First-principles data

1. bare MgO(100), F atom (bonded to 5 Mg of the surface) of the adsorbed product of the step WF6 → WF5* + F*, coverage 0.71 per nm²: r2SCAN+rVV10 (remark: the product may have lower forms) length of the shortest bond from fluorine to surface magnesium 2.11 Å, maximum F–Mg bond distance to the substrate 2.32 Å, vertical distance above the highest heavy atom of the adsorbate-free surface -0.1 Å